Simulation summary

| formula | symmetry | system | theory | remark | result |
|---|---|---|---|---|---|
| RuRh3 | Pmmm | - | DFT-HSE06 | doubtful: it includes the strain energy of another functional's geometry | formation energy 0.0 eV per atom |
| MnPtO4 | P-1, #2 | - | optB88-vdW | - | largest spin moment on one atom 2.701 μB |
| KTl2Br3 | Immm, #71 | - | DFT-PBEsol | - | calculated band gap 2.7 eV |
| Zr4AuInN2 | P-6m2, #187 | - | MS-B86bl | - | formation energy -1.1 eV per atom |
| CaPb3Ga4O10 | P1, #1 | - | DFT-r2SCAN | - | volume 13 Å³ per atom |
| NbCo2B2 | I4/mmm | - | PET-OMat-S (machine-learned potential) | - | elastic constant C44 182.8 GPa; Poisson's ratio (Hill average) 0.259; longitudinal speed of sound in a polycrystal 7.744 km/s; transverse speed of sound in a polycrystal 4.418 km/s; elastic Debye temperature 685.0 K |
| AuSnSb | F-43m | - | DFT-HSE06 | - | lowest optical phonon at the zone centre (negative if imaginary) 80.38 cm⁻¹ |
| KBrCl2 | P6_3/mmc, #194 | - | DFT-r2SCAN | doubtful | hole mass (harmonic mean over directions) 2.478 m_e |
| Ta10PdPt | C2/m, #12 | - | EAM (force field) | - | volume 18 Å³ per atom |
| B11 TiAu | P4/nmm | - | sX-LDA | - | calculated band gap 0.0 eV |
| HfTi2Ga | Pmmm, #47 | - | GAM | - | density of states within about 0.2 eV of the Fermi level 1.429 states/eV per atom; mean Fermi velocity 2.094 10⁵ m/s; Drude plasma energy (mean over directions) 3.921 eV; resistivity times mean free path, ρλ (mean over directions) 9.666 10⁻¹⁶ Ω m² |
| CdMgSSe | R3m, #160 | -0.75% biaxial strain in the (0001) plane | DFT-HSE06 | - | calculated band gap 2.2 eV |